Calculated properties

When Bi substituting for Sb in Ca4Sb2S [I-42d] (1 in 8) is calculated with r2SCAN, the calculated largest eigenvalue gap in the neighborhood of the Fermi level is 1.405 eV and the calculated gap between the highest occupied and lowest unoccupied levels is 1.405 eV.